First-principles data

Formula, Space group, Theory, Remark, Result, experiment
wurtzite-kesterite Ag2S4SiZn, -, HSE06, -, calculated direct band gap 3.11 eV; calculated SOC-corrected band gap 2.99 eV, "band gap = 3.28 eV (monoclinic, direct)"
AgCuHgSnTe4, No. 82, HSE06, -, calculated direct band gap 0.26 eV; calculated SOC-corrected band gap 0.00 eV, -
Ba5Ga4Se10, No. 42, HSE06, -, calculated direct band gap 2.87 eV; calculated SOC-corrected band gap 2.84 eV, -
Cu2SiTe3, No. 9, r2SCANh, -, calculated direct band gap 1.02 eV; calculated SOC-corrected band gap 0.77 eV; density 5.74 g/cm^3; formation energy ΔEcp relative to the most competing phases 7 meV/atom, Cu2SiTe3 (cubic or tetragonal): density = 5.47 g/cm³ (300 K)
Pb4S4SnTe, No. 160, HSE06, -, calculated direct band gap 0.71 eV, -
NdOSbZn, No. 129, HSE06, 4f levels left out, calculated direct band gap 0.83 eV, -
CdO6Pb2Te, No. 14, HSE06, -, calculated direct band gap 3.40 eV; calculated SOC-corrected band gap 3.28 eV; density 8.74 g/cm^3; formation energy ΔEcp relative to the most competing phases 29 meV/atom, CdO6Pb2Te (monoclinic): density = 8.932 g/cm³ (calculated from X-ray cell)
Nd3O7Ta, No. 20, HSE06, 4f levels left out, calculated direct band gap 5.37 eV; calculated SOC-corrected band gap 5.02 eV, -